## Au6InSn (space group P4/mmm)
r²SCAN results
average Bader volume per Au atom: 19.4 Å³
average Bader volume per In atom: 15.4 Å³
average Bader volume per Sn atom: 17.5 Å³

## monoclinic MnSbTe2I (space group C2/m, no. 12)
r2SCAN+rVV10 results
average Bader volume per Mn atom: 13.8 Å³
average Bader volume per Sb atom: 27.6 Å³
average Bader volume per Te atom: 36.0 Å³
average Bader volume per I atom: 44.0 Å³

## tetragonal Ag2CuInSe4 (space group I-42m, no. 121)
r²SCAN results
average Bader volume per Ag atom: 21.5 Å³
average Bader volume per Cu atom: 14.0 Å³
average Bader volume per In atom: 18.8 Å³
average Bader volume per Se atom: 26.9 Å³

## orthorhombic LaMgSi3 (space group Cmcm, no. 63)
r²SCAN results
average Bader volume per La atom: 22.1 Å³
average Bader volume per Mg atom: 6.9 Å³
average Bader volume per Si atom: 24.7 Å³